Simulation summary

Q: What does DFT-HSE06 give for Li_i in h-BN (each chemical potential set to the energy per atom of the pure element) (remark: a lower state may be missing; not checked against measurements)?
A: The E_form (EF at midgap) is 0.06 eV, the equilibrium charge state for a mid-gap Fermi level is 1 e, the formation energy at the VBM for charge state +1 is -2.70 eV and the formation energy at the VBM for charge state 0 is 2.53 eV.

Task: estimate the RPBE//r²SCAN+rVV10 result for an inhibitor layer of 1-octanethiol (bound by OctSH → C8H17S* + ½ H2) on TiN (100), bare (1.78 nm² surface unit cell) (remark: r2SCAN+rVV10 missed its lab check on layers' densities and losses).
Answer: stepwise reaction energy per added molecule for a coverage increase from 3.9 to 4.5 molecules/nm² 1.07 eV and stepwise reaction energy per added molecule for a coverage increase from 4.5 to 5 molecules/nm² 0.16 eV

Task: estimate the HSE06 on r²SCAN+rVV10 geometries result for polar o-phase (Pca21) Hf0.5Zr0.5O2 containing uncompensated O vacancies at a site concentration of 3.12% (fully relaxed, single Hf16Zr16O62 SQS) (remark: not checked against measurements).
Answer: theoretical bandgap energy (counting any defect levels) 2.4 eV

Q: What does harmonic transition-state theory on r²SCAN+rVV10//rev-vdW-DF2 give for the dissociation of adsorbed CH2CHCH into adsorbed CH2CCH and H on Cu(111) (remark: the same calculation in rev-vdW-DF2 missed its lab check on barriers)?
A: The 200 °C forward rate constant, log10(k/s⁻¹) is 1.6, the 300 °C forward rate constant, log10(k/s⁻¹) is 3.7, the 400 °C forward rate constant, log10(k/s⁻¹) is 5.2 and the log10 of the reverse rate constant in s⁻¹ at 300 °C, per site at unit coverages is 4.6.

Task: estimate the r²SCAN+rVV10 result for a free-standing (111) film of 5 cation layers cut from non-polar orthorhombic (Pbcn) ZrO2 (indexed on a 5.0 × 5.6 × 5.2 Å cell, with 2 × (O replaced by NH) on each face per 48 Å² cell) (remark: not checked against measurements; the Pbcn crystal isn't quite a minimum; it may have no barrier to the lower form; sensitive to the arrangement of H; only metastable; the k-mesh can miss a band edge).
Answer: Eea relative to the bulk conduction-band edge (mean of both sides) 2.12 eV

Q: What does DFT-r2SCAN give for an In atom (neighbours O at 2.07, 2.08, 2.11, 2.27 and 2.35 Å; nearest metal In at 2.94 Å; 2.29 Å from the defect) at an O vacancy (charge +1; the missing O was bonded to 4 In; nearest metals In at 2.0 Å, In at 2.3 Å, In at 2.4 Å, In at 2.8 Å and Zn at 3.7 Å) in non-crystalline In-Zn oxide of metal composition In:Zn = 2:1 (remark: a learned potential made the glass; the structure isn't a minimum in HSE06; it may ionize in a larger cell; this form is never the stable one in HSE06)?
A: The s-orbital spin population in the atom's PAW sphere is 0.002 electrons, the l = 1 projected spin population in the atom's PAW augmentation sphere is 0.002 electrons and the d-projected spin population within the atomic PAW sphere is 0.004 electrons.

Task: estimate the a collision-limit estimate on ωB97M(2)//PBE0-D3(BJ) result for the gas-phase reaction Hf(NH2)3(NMe2) → Hf(NH2)3 + NMe2 (remark: not checked against measurements; a structure keeps a stray imaginary mode).
Answer: log10 of the upper limit to the high-pressure-limit rate constant (s⁻¹) at 200 °C -24.3, log10 of the upper limit to the high-pressure-limit rate constant (s⁻¹) at 300 °C -16.7 and log10 of the upper limit to the high-pressure-limit rate constant (s⁻¹) at 400 °C -11.4

Q: What does DFT-HSE06 give for GaN (wurtzite), Mg content 6.25% and W content 2.08% of cation sites (fully relaxed, single Ga44Mg3WN48 SQS) (remark: not checked against measurements)?
A: The electromechanical coupling coefficient k_t² is 1.8 %.